Computed values

## monoclinic ZrO2 (P21/c), aluminum-aluminum pair (Al_Zr–Al_Zr), charge 0, atom: Zr with 6 O at 2.00 to 2.26 Å, 3.6 Å from the defect
r2SCAN ΔSCF results
remark: such values missed their lab check, which had only other elements
Zr 3d core-level shift relative to the perfect crystal: 0.01 eV
initial-state term of ΔE_B(Zr 3d) (defective minus perfect crystal): 0.03 eV
ΔE_B(Zr 3d) due to final-state effects (vs. the pristine host): -0.02 eV

## ZrO2/SiO2 on Si(001), Zr atom (bonded to 1 H at 1.83 Å and 4 O at 1.97 to 2.18 Å; bonded to the added H; 1.1 Å into the amorphous SiO2 from the SiO2/ZrO2 interface nearest the channel's upper face) at interstitial H (charge -1; 2.7 Å into the amorphous SiO2 from the SiO2/ZrO2 interface nearest the channel's upper face) in a stack
HSE06 ΔSCF results
remark: atoms' shifts narrowly missed their lab check; one small model of the interface; a final state kept from drawing electrons into an empty level; without the defect, a final state kept from drawing electrons into an empty level
Zr 3d BE shift vs. the same atom without the defect: -1.01 eV

## β-Ga2O3, aluminum-zirconium pair (Al_Ga–Zr_Ga), charge +1, on the Ga site with 6 O at 1.94 to 2.07 Å, atom: Zr with 6 O at 2.02 to 2.20 Å, part of the defect
PBEsol ΔSCF on r2SCAN geometries results
remark: such values missed their lab check, which had only other elements
Zr 3d binding energy minus that of zirconium substituting for gallium in charge state +1: 0.02 eV

## C-type Y2O3, zirconium-zirconium pair (Zr_Y–Zr_Y), charge 0, on the Y site with 6 O at 2.25 to 2.33 Å, atom: Zr with 6 O at 2.11 to 2.43 Å, part of the defect
HSE06 ΔSCF on r2SCAN geometries results
remark: such values missed their lab check, which had only other elements
Zr 3d binding energy minus that of zirconium substituting for yttrium in charge state +1: -1.58 eV